DFT results

Formula & Space group & Method & Remark & Result \\
\hline
Hf$_{2}$S$_{2}$Se$_{4}$Zr & P3m1 & rVV10 & - & directionally averaged hole effective mass (harmonic mean) 0.271 m_0 \\
Ga6NP4As & R3 & r2SCAN+D3(BJ)+SOC & - & directionally averaged hole effective mass (harmonic mean) 0.336 m_0 \\
Ag$_{2}$InO$_{4}$Sc & P-3m1 & PBEsol & doubtful & directionally averaged hole effective mass (harmonic mean) 0.694 m_0 \\
Ca$_{2}$ClP & R-3m & GLLB-SC & - & directionally averaged hole effective mass (harmonic mean) 0.847 m_0 \\
AsBe$_{2}$Na$_{2}$P & Imma & r2SCAN-L & - & directionally averaged hole effective mass (harmonic mean) 0.370 m_0; enthalpy of mixing ΔH$_{mix}$ from the P4/nmm end members NaBeP and NaBeAs 1.079 meV per atom \\
HfK$_{2}$Li$_{2}$Se$_{4}$ & C2/m & HSE12 & doubtful & directionally averaged hole effective mass (harmonic mean) 0.561 m_0 \\
K4H3Br & Pmmm & LDA & doubtful & directionally averaged hole effective mass (harmonic mean) 1.651 m_0 \\
Al$_{2}$CNOSc & R-3m & r2SCAN & - & directionally averaged hole effective mass (harmonic mean) 0.431 m_0 \\
Au$_{2}$CsH$_{6}$Rb & I-4m2 & r2SCAN+D3(BJ) & - & directionally averaged hole effective mass (harmonic mean) 0.484 m_0; frequency of the highest optical mode at Γ in the computed cell 2008 cm^-1 \\
AuAlS2 & I-42d & PBEsol+SOC & - & directionally averaged hole effective mass (harmonic mean) 0.462 m_0 \\
OSSb$_{2}$Te & C2/m & r2SCAN+D3(BJ)-ATM & - & directionally averaged hole effective mass (harmonic mean) 0.353 m_0 \\
CdLiO$_{2}$Rb & C2/m & PBEsol & doubtful & directionally averaged hole effective mass (harmonic mean) 2.119 m_0 \\
AlGaS$_{3}$ & R32 & r2SCAN & - & directionally averaged hole effective mass (harmonic mean) 0.624 m_0; VRH shear modulus G 46.69 GPa; Hill-averaged Young's modulus 121.6 GPa; C11 178.7 GPa; C12 79.64 GPa \\
BiCs$_{2}$F$_{5}$O & I4mm & LDA & doubtful & directionally averaged hole effective mass (harmonic mean) 2.318 m_0 \\
Br$_{2}$CsI & R-3m & PBEsol & - & directionally averaged hole effective mass (harmonic mean) 1.258 m_0; VRH shear modulus G 5.28 GPa; Hill-averaged Young's modulus 13.57 GPa; C11 19.34 GPa; C12 8.07 GPa \\
YAgS2 & P2/m & r2SCAN+D3(BJ) & - & directionally averaged hole effective mass (harmonic mean) 0.445 m_0 \\